At the DFT-r2SCAN level, W<sub>2</sub>VCN<sub>2</sub> (11-20) [P-6m2, no. 187] (4.3 Å slab) shows a work function of 4.34 eV. At the DFT-r2SCAN level, the (001) surface of YNi4Sn6 [I-42m] (13.9 Å film) shows a work function of 4.52 eV. According to DFT (LDA), Al<sub>3</sub>Ga<sub>2</sub>Mg<sub>2</sub> (1 0 0) [C2/m, no. 12] (4.7 Å slab) has a work function of 4.22 eV. At the DFT-r2SCAN level, Y<sub>2</sub>PTe (11-20) [P6<sub>3</sub>/mmc, no. 194] (6.1 Å slab) shows a work function of 3.26 eV. According to TASK, WZr<sub>2</sub>Ge<sub>2</sub> (1 0 0) [P4/mbm, no. 127] (13.6 Å slab) has a work function of 3.64 eV. According to DFT-PBEsol, a (001)-oriented film of AlCu<sub>2</sub> (t<sub>film</sub> ≈ 8 Å, surface ∥ parent {0001}_hex) has a work function of 4.76 eV. According to HSE12s, SnPt<sub>8</sub> (0 0 1) [I4/mmm, no. 139] (5.9 Å slab) has a work function of 5.50 eV. At the DFT-r2SCAN level, Zr<sub>2</sub>HfAl<sub>4</sub>C<sub>6</sub> (0001) [R-3m, no. 166] (16.3 Å slab) (remark: doubtful) shows a work function of 4.28 eV. According to DFT-PBEsol, ordered Ta<sub>0.625</sub>Nb<sub>0.375</sub> (1 1 0) [P4/mmm, no. 123] (11.6 Å slab) has a work function of 4.73 eV. According to DFT-HSE06, AgScGe (11-20) [P-6m2, no. 187] (4.3 Å slab) has a work function of 4.08 eV. At the r2SCAN+SOC level, Ga<sub>4</sub>Pt<sub>2</sub>RhBa (10-10) [R-3m, no. 166] (4.9 Å slab) shows a work function of 4.01 eV. At the DFT-PBEsol level, ZnNiHf<sub>2</sub>N (1 0 1) [P4/nmm, no. 129] (13.0 Å slab) shows a work function of 4.25 eV.